DFT results

* In3AlSb4 (space group Pmm2): r²SCAN mass density 5.299 g cm⁻³, nearest-neighbor distance averaged over all atoms 2.756 Å, lattice parameter a 4.567 Å, length of lattice vector b 9.138 Å, c lattice constant 6.446 Å, average Sb-site bond length (4 nearest neighbors) 2.797 Å
* Co5IrNi2Si4 (space group I-42m, no. 121): PET-OMat-S (machine-learned potential) bulk modulus B 184 GPa
* TiZrSeTe3 (space group P3m1, no. 156): r2SCAN+rVV10 calculated E_gap 0.0 eV
* ZnIn2TiO6 (space group R3, no. 146), uniaxially strained by -1.5% along [0001]: r²SCAN lattice parameter a 5.327 Å, c lattice constant 13.99 Å, mass density 6.360 g cm⁻³, nearest-neighbor distance averaged over all atoms 1.971 Å, shortest Zn–X distance (X in the first shell) 1.981 Å, longest center-to-vertex distance in the Zn coordination polyhedron 1.981 Å